Simulation summary

| Formula | Space group | Functional | Remark | Result |
|---|---|---|---|---|
| Tl<sub>2</sub>PbZrS<sub>4</sub> | C2/c | r2SCAN+SOC | The undoped crystal's own electrons and holes change the coefficient by 10 μV/K or more up to 10¹⁸ per cm³ at 900 K, and the second set's often at heavier doping and lower temperature too. Those values hang on the gap, and on giving electrons and holes the same relaxation time. r2SCAN usually makes a gap too narrow. HSE06 gives these bands a gap of 1.19 eV | undoped Seebeck coefficient α at 600 K (scattering rate ∝ DOS) -83 μV/K; undoped Seebeck coefficient α at 900 K (scattering rate ∝ DOS) -60 μV/K |
| CaRh<sub>2</sub>Si<sub>2</sub> | I4/mmm | HSE06+SOC | - | undoped Seebeck coefficient α at room temperature (scattering rate ∝ DOS) 2 μV/K; undoped Seebeck coefficient α at 600 K (scattering rate ∝ DOS) 4 μV/K; undoped Seebeck coefficient α at 900 K (scattering rate ∝ DOS) 6 μV/K |
| Bi<sub>2</sub>GeS<sub>4</sub> | R-3m | HSE06+SOC | - | undoped Seebeck coefficient α at 600 K (scattering rate ∝ DOS) -565 μV/K; undoped Seebeck coefficient α at 900 K (scattering rate ∝ DOS) -379 μV/K |
| ZrRhSb | F-43m | HSE06+SOC | - | undoped Seebeck coefficient α at 900 K (scattering rate ∝ DOS) 614 μV/K |